Calculated properties

## silicon dangling bond back-bonded to three silicon atoms near the interface of Al₂O₃ with Si(001), 0.9 Å into the Si from interface 1, the upper (001) face of Si against Al2O3, total charge 0, reaction: Si-H + NH3 → Si-NH2 + H2
r2SCAN+rVV10 + transition-state theory with a kT/h prefactor results
remark: one path at one site in one model; an end point may not be fully relaxed; more than one step, with one saddle converged; not checked against measurements
log10 of the zero-point-corrected reverse rate per second (at 125 °C): -5.7
log10 of the zero-point-corrected reverse rate per second (at 400 °C): 2.1

## unsaturated Si bond (back bonds to two Si and one O) near SiO₂/Si(001), model 3, 0.7 Å into the Si from interface 2, total charge 0, reaction: Si-H + HF → Si-F + H2
RPBE + transition-state theory with a kT/h prefactor results
remark: one path at one site in one model; an end point may not be fully relaxed; the path dips below its end; the products have a lower arrangement; not checked against measurements
log10 of the zero-point-corrected reverse rate per second (at 125 °C): -2.8
log10 of the zero-point-corrected reverse rate per second (at 400 °C): 3.9

## V_O near the interface of orthorhombic HfO₂ with its (100) face on amorphous SiO₂, 1.9 Å into the amorphous SiO2 from interface 1, total charge 0, reaction: Si-Si + H2 → Si-H + H-Si
r2SCAN + transition-state theory with a kT/h prefactor results
remark: one path at one site in one model; may include a change elsewhere in the stack; the products have a lower arrangement; not checked against measurements
log10 of the zero-point-corrected reverse rate per second (at 125 °C): -10.6
log10 of the zero-point-corrected reverse rate per second (at 400 °C): -0.7

## unsaturated Ge bond with Ge_2Si back-bonds near the SiO₂/Si₀.₂₅Ge₀.₇₅(001) interface, Si₀.₂₅Ge₀.₇₅ being strain-free, 0.5 Å into the Si0.25Ge0.75 from interface 2, total charge 0, reaction: Ge• + NH3 → Ge-NH2 + H
HSE06 + transition-state theory with a kT/h prefactor results
remark: one path at one site in one model; the bonds that change differ from those named; the released atom ends up bonded, not free; an end point may not be fully relaxed; not checked against measurements
log10 of the zero-point-corrected reverse rate per second (at 125 °C): 8.1
log10 of the zero-point-corrected reverse rate per second (at 400 °C): 10.3

## threefold-coordinated Ge atom bonded to two Ge and one O, close to the Al₂O₃/Ge(001) interface, 0.9 Å into the Ge from interface 1, the upper (001) face of Ge against Al2O3, total charge -1, reaction: Ge-H + H in a bond of the channel → bare Ge + H2
r2SCAN + transition-state theory with a kT/h prefactor results
remark: one path at one site in one model; not checked against measurements
log10 of the zero-point-corrected reverse rate per second (at 125 °C): -7.8
log10 of the zero-point-corrected reverse rate per second (at 400 °C): 0.9

## threefold-coordinated Si with two C and one N neighbours and an unpaired dangling bond, near the nitrided SiO₂/4H-SiC(112̄0) interface, 0.6 Å into the 4H-SiC from interface 1, total charge 0, reaction: Si• + H2O → Si-OH + H
HISS + transition-state theory with a kT/h prefactor results
remark: one path at one site in one model; the bonds that change differ from those named; not checked against measurements
log10 of the zero-point-corrected reverse rate per second (at 125 °C): -1.8
log10 of the zero-point-corrected reverse rate per second (at 400 °C): 4.5

## Si DB backed by three O atoms near the Si₀.₇₅Ge₀.₂₅(110)/SiO₂ interface, Si₀.₇₅Ge₀.₂₅ strained to Si, 4.3 Å into the amorphous SiO2 from interface 2, total charge 0, reaction: Si-H + HF → Si-F + H2
HSE06 + transition-state theory with a kT/h prefactor results
remark: one path at one site in one model; the products have a lower arrangement; not checked against measurements
log10 of the zero-point-corrected reverse rate per second (at 125 °C): -18.5
log10 of the zero-point-corrected reverse rate per second (at 400 °C): -5.4